Simulation summary

| Compound | Space group | System | Theory | Remark | Result |
|---|---|---|---|---|---|
| Y2AsSb | R-3m, no. 166 | - | LDA | - | DOS within ~0.2 eV of E_F 0.150 states/eV per atom |
| PdPt4 | C2/m, no. 12 | - | LDA (VWN) | - | DOS within ~0.2 eV of E_F 1.888 states/eV per atom |
| IrRhSi2 | P21/m | +0.5% biaxial strain in the (010) plane | optB88-vdW | doubtful: the average over energy may be far from the value at the Fermi level itself, and can even change the other way | DOS within ~0.2 eV of E_F 0.331 states/eV per atom |
| ZrTi2Se6 | C2/m, no. 12 | +2% equibiaxial strain in (001) | rev-vdW-DF2 | - | DOS within ~0.2 eV of E_F 0.225 states/eV per atom; strain energy 3.146 meV atom⁻¹; average in-plane stress (tensile positive) 1.093 GPa |
| VTiNbS6 | Cm, no. 8 | -2.25% axial strain in the [010] direction | TM | - | DOS within ~0.2 eV of E_F 0.402 states/eV per atom; spin polarization near E_F 19.50 %; largest atomic spin magnetic moment 1.021 μ_B |
| Pt5CuAl4 | P4/mmm, no. 123 | - | r2SCAN | - | DOS within ~0.2 eV of E_F 0.235 states/eV per atom |
| CuInSn | P4mm, no. 99 | under 4 GPa pressure | r2SCAN | - | DOS within ~0.2 eV of E_F 0.371 states/eV per atom |
| Ni2Cu5 | R-3m, no. 166 | - | LDA | - | DOS within ~0.2 eV of E_F 0.765 states/eV per atom; spin polarization near E_F -46.63 %; largest atomic spin magnetic moment 0.395 μ_B |
| double perovskite strontium copper tungstate | - | - | LDA | - | DOS within ~0.2 eV of E_F 0.316 states/eV per atom |
| Ni2S2ClI | Pmm2 | - | r2SCAN+rVV10 | - | DOS within ~0.2 eV of E_F 0.563 states/eV per atom |
| PdAuSn4 | P4/mmm | - | WC | - | DOS within ~0.2 eV of E_F 0.403 states/eV per atom |
| Ir3RuCu2 | P4mm, no. 99 | - | r2SCAN | - | DOS within ~0.2 eV of E_F 0.794 states/eV per atom |